1. bilayer of α-In2Se3-type Ga2S3 (fourfold side down) midway between AbBcA BcCaB and AbBcA CaAbC stacking, stacking order: bottom → top, anions: uppercase: optB86b-vdW (remark: not checked against measurements; sensitive to the choice of valence shells) energy relative to AbBcA BcCaB stacking 17.62 meV per unit cell, d_int (distance between the layers' facing atomic planes) 3.213 angstrom